Computed values

optB88-vdW predicts that B1 SiC (remark: doubtful: it includes the strain energy of another functional's geometry) has a structural energy difference relative to the R3m form of 831.8 meV atom⁻¹.